Computed values

BiInPt2Hf2 (I-42d, #122) / DFT (r2SCAN) / bulk-to-shear modulus ratio 2.28 / longitudinal sound velocity vL 4.04 km s⁻¹ / speed of sound (transverse waves) 2.12 km s⁻¹ / average speed of sound 2.37 km s⁻¹ / characteristic Debye temperature Θ 252 K / glass limit of κ_lat 0.59 W/(m·K)
IrMo2Nb3 (Cmmm, #65) / DFT (r2SCAN) (remark: metallic, and in good metals electrons carry most of the heat) / bulk-to-shear modulus ratio 2.40 / longitudinal sound velocity vL 5.81 km s⁻¹ / speed of sound (transverse waves) 3.01 km s⁻¹ / average speed of sound 3.37 km s⁻¹ / characteristic Debye temperature Θ 394 K / glass limit of κ_lat 1.0 W/(m·K)
ordered TiTa0.5Nb0.5 (F-43m, #216) / DFT (r2SCAN) (remark: metallic, and in good metals electrons carry most of the heat) / bulk-to-shear modulus ratio 4.91 / longitudinal sound velocity vL 4.57 km s⁻¹ / speed of sound (transverse waves) 1.83 km s⁻¹ / average speed of sound 2.07 km s⁻¹ / characteristic Debye temperature Θ 237 K / glass limit of κ_lat 0.67 W/(m·K)
Ag2Cr2RhS6 (C2/m) / DFT (r2SCAN) (remark: metallic, and in good metals electrons carry most of the heat) / bulk-to-shear modulus ratio 3.80 / longitudinal sound velocity vL 4.14 km s⁻¹ / speed of sound (transverse waves) 1.83 km s⁻¹ / average speed of sound 2.06 km s⁻¹ / characteristic Debye temperature Θ 226 K / glass limit of κ_lat 0.59 W/(m·K)
calcite-type LuBO3 / DFT (r2SCAN) / bulk-to-shear modulus ratio 2.28 / longitudinal sound velocity vL 6.07 km s⁻¹ / speed of sound (transverse waves) 3.20 km s⁻¹ / average speed of sound 3.57 km s⁻¹ / characteristic Debye temperature Θ 475 K / glass limit of κ_lat 1.4 W/(m·K)
AuSnNb2S4 (P-3m1) / DFT (r2SCAN) (remark: metallic, and in good metals electrons carry most of the heat) / bulk-to-shear modulus ratio 2.39 / longitudinal sound velocity vL 4.56 km s⁻¹ / speed of sound (transverse waves) 2.36 km s⁻¹ / average speed of sound 2.65 km s⁻¹ / characteristic Debye temperature Θ 290 K / glass limit of κ_lat 0.70 W/(m·K)
ZnPtMg2Ba (I4mm, #107) / DFT (r2SCAN) (remark: metallic, and in good metals electrons carry most of the heat) / bulk-to-shear modulus ratio 2.43 / longitudinal sound velocity vL 3.41 km s⁻¹ / speed of sound (transverse waves) 1.76 km s⁻¹ / average speed of sound 1.97 km s⁻¹ / characteristic Debye temperature Θ 203 K / glass limit of κ_lat 0.46 W/(m·K)
AlB2-type Al2Th / DFT (r2SCAN) (remark: metallic, and in good metals electrons carry most of the heat) / bulk-to-shear modulus ratio 1.42 / longitudinal sound velocity vL 5.11 km s⁻¹ / speed of sound (transverse waves) 3.08 km s⁻¹ / average speed of sound 3.41 km s⁻¹ / characteristic Debye temperature Θ 355 K / glass limit of κ_lat 0.77 W/(m·K)
La2Ru2Si2C (C2/m) / DFT (r2SCAN) (remark: metallic, and in good metals electrons carry most of the heat) / bulk-to-shear modulus ratio 2.03 / longitudinal sound velocity vL 5.10 km s⁻¹ / speed of sound (transverse waves) 2.78 km s⁻¹ / average speed of sound 3.10 km s⁻¹ / characteristic Debye temperature Θ 344 K / glass limit of κ_lat 0.83 W/(m·K)
ZrSc3 (Pmmn, #59) / DFT (r2SCAN) (remark: metallic, and in good metals electrons carry most of the heat) / bulk-to-shear modulus ratio 1.84 / longitudinal sound velocity vL 5.37 km s⁻¹ / speed of sound (transverse waves) 3.02 km s⁻¹ / average speed of sound 3.36 km s⁻¹ / characteristic Debye temperature Θ 345 K / glass limit of κ_lat 0.76 W/(m·K)
rhombohedral AlBiO3 / DFT (r2SCAN) / bulk-to-shear modulus ratio 1.86 / longitudinal sound velocity vL 5.20 km s⁻¹ / speed of sound (transverse waves) 2.91 km s⁻¹ / average speed of sound 3.24 km s⁻¹ / characteristic Debye temperature Θ 432 K / glass limit of κ_lat 1.2 W/(m·K)
SnCo (Pnma, #62) / DFT (r2SCAN) / bulk-to-shear modulus ratio 1.93 / longitudinal sound velocity vL 4.39 km s⁻¹ / speed of sound (transverse waves) 2.43 km s⁻¹ / average speed of sound 2.71 km s⁻¹ / characteristic Debye temperature Θ 314 K / glass limit of κ_lat 0.78 W/(m·K)
Al3FeY3Ge2 (P-62m, #189) / DFT (r2SCAN) (remark: metallic, and in good metals electrons carry most of the heat) / bulk-to-shear modulus ratio 1.26 / longitudinal sound velocity vL 5.98 km s⁻¹ / speed of sound (transverse waves) 3.72 km s⁻¹ / average speed of sound 4.10 km s⁻¹ / characteristic Debye temperature Θ 453 K / glass limit of κ_lat 1.0 W/(m·K)
Sn4In2Ca3 (C2/m, #12) / DFT (r2SCAN) (remark: metallic, and in good metals electrons carry most of the heat) / bulk-to-shear modulus ratio 2.74 / longitudinal sound velocity vL 3.41 km s⁻¹ / speed of sound (transverse waves) 1.69 km s⁻¹ / average speed of sound 1.89 km s⁻¹ / characteristic Debye temperature Θ 183 K / glass limit of κ_lat 0.40 W/(m·K)
Ru4MoV5 (P4/mmm, #123) / DFT (r2SCAN) (remark: metallic, and in good metals electrons carry most of the heat) / bulk-to-shear modulus ratio 2.43 / longitudinal sound velocity vL 6.49 km s⁻¹ / speed of sound (transverse waves) 3.34 km s⁻¹ / average speed of sound 3.75 km s⁻¹ / characteristic Debye temperature Θ 467 K / glass limit of κ_lat 1.3 W/(m·K)
Pd5Te (C2/m, #12) / DFT (r2SCAN) (remark: metallic, and in good metals electrons carry most of the heat) / bulk-to-shear modulus ratio 6.04 / longitudinal sound velocity vL 4.05 km s⁻¹ / speed of sound (transverse waves) 1.49 km s⁻¹ / average speed of sound 1.69 km s⁻¹ / characteristic Debye temperature Θ 200 K / glass limit of κ_lat 0.61 W/(m·K)
Au5Pt4 (I4/mmm, #139) / DFT (r2SCAN) (remark: metallic, and in good metals electrons carry most of the heat) / bulk-to-shear modulus ratio 6.02 / longitudinal sound velocity vL 3.50 km s⁻¹ / speed of sound (transverse waves) 1.29 km s⁻¹ / average speed of sound 1.47 km s⁻¹ / characteristic Debye temperature Θ 172 K / glass limit of κ_lat 0.52 W/(m·K)
Cr8VTa3 (P3m1, #156) / DFT (r2SCAN) (remark: metallic, and in good metals electrons carry most of the heat) / bulk-to-shear modulus ratio 3.01 / longitudinal sound velocity vL 5.93 km s⁻¹ / speed of sound (transverse waves) 2.85 km s⁻¹ / average speed of sound 3.20 km s⁻¹ / characteristic Debye temperature Θ 402 K / glass limit of κ_lat 1.1 W/(m·K)
CaHfAs2O8 (I-4m2, #119) / DFT (r2SCAN) / bulk-to-shear modulus ratio 2.21 / longitudinal sound velocity vL 6.62 km s⁻¹ / speed of sound (transverse waves) 3.52 km s⁻¹ / average speed of sound 3.93 km s⁻¹ / characteristic Debye temperature Θ 508 K / glass limit of κ_lat 1.4 W/(m·K)
YCu2As2O4Te2 (C2/m) / DFT (r2SCAN) (remark: metallic, and in good metals electrons carry most of the heat) / bulk-to-shear modulus ratio 1.61 / longitudinal sound velocity vL 3.82 km s⁻¹ / speed of sound (transverse waves) 2.22 km s⁻¹ / average speed of sound 2.47 km s⁻¹ / characteristic Debye temperature Θ 281 K / glass limit of κ_lat 0.67 W/(m·K)
RuCoScSi (F-43m, #216) / DFT (r2SCAN) / bulk-to-shear modulus ratio 1.84 / longitudinal sound velocity vL 6.93 km s⁻¹ / speed of sound (transverse waves) 3.89 km s⁻¹ / average speed of sound 4.33 km s⁻¹ / characteristic Debye temperature Θ 546 K / glass limit of κ_lat 1.5 W/(m·K)
AlPt6V (P4/mmm, #123) / DFT (r2SCAN) (remark: metallic, and in good metals electrons carry most of the heat) / bulk-to-shear modulus ratio 2.47 / longitudinal sound velocity vL 4.70 km s⁻¹ / speed of sound (transverse waves) 2.41 km s⁻¹ / average speed of sound 2.70 km s⁻¹ / characteristic Debye temperature Θ 327 K / glass limit of κ_lat 0.88 W/(m·K)
CaSe2 (C2/c, #15) / r²SCAN+rVV10 / bulk-to-shear modulus ratio 2.07 / longitudinal sound velocity vL 4.19 km s⁻¹ / speed of sound (transverse waves) 2.27 km s⁻¹ / average speed of sound 2.53 km s⁻¹ / characteristic Debye temperature Θ 256 K / glass limit of κ_lat 0.56 W/(m·K)
HgRb6Se4 (P63mc, #186) / r²SCAN+rVV10 / bulk-to-shear modulus ratio 2.33 / longitudinal sound velocity vL 2.70 km s⁻¹ / speed of sound (transverse waves) 1.41 km s⁻¹ / average speed of sound 1.58 km s⁻¹ / characteristic Debye temperature Θ 141 K / glass limit of κ_lat 0.28 W/(m·K)